AlN (aluminium nitride), Pt_Al defect, charge 0, spin 3/2, about C3v symmetry, nucleus: Pt with 4 N at 2.09 to 2.10 Å, part of the defect and with the most spin by PBEsol on HSE06 geometries (remark: transition-metal guests' couplings missed their lab check; the orbital term is left out, and may be large) -> ¹⁹⁵Pt dipolar hyperfine constant A_dip (A∥ = A_iso + 2A_dip) -5.24 MHz